crystal; space group; functional; remark; enthalpy of formation [eV atom⁻¹]; observed
tantalum niobium nitride TaNbN2; Pmm2, #25; GGA-PBEsol; -; -1.35; -
aluminum tin tungsten oxide Al2SnWO8; Cm, #8; WC; doubtful: it includes the strain energy of another functional's geometry; -2.34; -
Tm4Ho8Ni5Sb; Immm; GGA-PBE; -; -0.42; -
WC-type vanadium(IV) carbide; -; TPSS; doubtful: it includes the strain energy of another functional's geometry; -0.21; VC (Fm-3m): formation enthalpy -102.6 kJ/mol, or -0.5317 eV/atom (298 K)
Cs2AuPCl6; P4/mmm; r²SCAN; -; -1.21; -
NbHf2CN2; Imm2, #44; optB88-vdW; -; -1.57; -
CoZnO2; P1; GGA-PBE; -; -1.01; -
cobalt disilicide (CoSi2); I4/mmm, #139; GGA-PBE; -; -0.10; CoSi2 (Fm-3m): formation enthalpy -102.9 kJ/mol
hafnium zirconium tin oxide Hf2Zr2SnO10; R-3m, #166; GGA-PBEsol; -; -3.09; -
Fe2Co3Pt3; P4mm; GGA-PBE; doubtful: it includes the strain energy of another functional's geometry; -0.09; -
intermetallic Ti2TaWCo8; P3m1, #156; LDA; doubtful: it includes the strain energy of another functional's geometry; -0.25; -
NbSi2C3; P3m1, #156; GGA-PBEsol; -; 0.02; -